First-principles data

K2MoBr6 (space group P4/mnc)
functional: r²SCAN+rVV10
mass density: 3.99 g/cm3
formation energy ΔE_cp relative to the most competing phases: -54 meV per atom
cohesive energy of the solid: 3.16 eV/atom

orthorhombic Pr2MgO4 (space group No. 55)
functional: r2SCAN
mass density: 6.23 g/cm3
formation energy ΔE_cp relative to the most competing phases: 158 meV per atom

tetragonal Hf2Zr2Cu (space group No. 139), NSP calculation
functional: PBE
mass density: 9.74 g/cm3
cohesive energy of the solid: 5.81 eV/atom
density of states at the Fermi energy: 1.04 per eV per atom

orthorhombic ScOsB2 (space group No. 62)
functional: r2SCAN
mass density: 9.47 g/cm3
formation energy ΔE_cp relative to the most competing phases: -22 meV per atom
cohesive energy of the solid: 6.87 eV/atom
density of states at the Fermi energy: 0.31 per eV per atom

tetragonal BaMgGe (space group No. 129)
functional: PBE
mass density: 4.45 g/cm3
formation energy ΔE_cp relative to the most competing phases: -107 meV per atom
cohesive energy of the solid: 2.92 eV/atom
density of states at the Fermi energy: 0.10 per eV per atom
measured: density 4.56 g/cm³ (anti-PbFCl type, from cell volume, X-ray)

tetragonal Hf8MnPd3 (space group No. 123)
functional: r2SCAN
mass density: 12.83 g/cm3
formation energy ΔE_cp relative to the most competing phases: 30 meV per atom
cohesive energy of the solid: 5.91 eV/atom
density of states at the Fermi energy: 0.69 per eV per atom

orthorhombic ThTaN2 (space group No. 62)
functional: r2SCAN
mass density: 13.27 g/cm3
formation energy ΔE_cp relative to the most competing phases: 12 meV per atom
cohesive energy of the solid: 7.42 eV/atom
density of states at the Fermi energy: 0.11 per eV per atom

orthorhombic RbFe2Te3 (space group No. 63)
functional: r²SCAN+rVV10
mass density: 5.11 g/cm3
formation energy ΔE_cp relative to the most competing phases: -22 meV per atom
cohesive energy of the solid: 3.51 eV/atom

tetragonal NbSn13 (space group No. 83)
functional: r2SCAN
mass density: 7.03 g/cm3
formation energy ΔE_cp relative to the most competing phases: 120 meV per atom
cohesive energy of the solid: 3.39 eV/atom
density of states at the Fermi energy: 0.47 per eV per atom

monoclinic W2Mo3S10 (space group No. 8)
functional: r²SCAN+rVV10
mass density: 5.98 g/cm3
formation energy ΔE_cp relative to the most competing phases: -2 meV per atom
cohesive energy of the solid: 5.33 eV/atom

orthorhombic BaCo3O6 (space group No. 63)
functional: r2SCAN
mass density: 5.41 g/cm3
formation energy ΔE_cp relative to the most competing phases: -39 meV per atom
cohesive energy of the solid: 5.06 eV/atom
density of states at the Fermi energy: 0.21 per eV per atom

CsCl-type HfOs
functional: r2SCAN
mass density: 17.93 g/cm3
cohesive energy of the solid: 8.01 eV/atom
density of states at the Fermi energy: 0.13 per eV per atom